Calculated properties

Calculations on polar orthorhombic (Pca21) ZrO2 with Tb on 18.8% of the cation sites and compensating vacancies on 4.69% of the O sites (stress-free, one quasi-random Zr26Tb6O61 cell, single domain, axis 1 the long one and 3 along the polarization as counted from fluorite) with r²SCAN (remark: not checked against measurements; the polar phase is strongly distorted; a more distorted form of the stress-free polar phase is lower) yield a piezoelectric constant d33 of -0.4 pm/V, a piezoelectric constant d31 of 1.5 pm/V, a piezoelectric constant d32 of -1.6 pm/V, a piezoelectric constant d15 of 3.4 pm/V, a piezoelectric constant d24 of 12.7 pm/V and a piezoelectric constant d33,f of a clamped film (along c) of -0.56 pm/V.
Calculations on wurtzite GaN with 12.5% Mg and 12.5% Sn on the cation sublattice (zero pressure, one Ga36Mg6Sn6N48 SQS, single-domain state) with PBEsol (remark: the same calculation in r2SCAN+rVV10 missed its lab check) yield a piezoelectric constant d33 of 4.5 pm/V, a piezoelectric constant d31 of -2.2 pm/V, a piezoelectric constant d15 of -4.1 pm/V and a piezoelectric constant d33,f of a clamped film (along c) of 3.25 pm/V.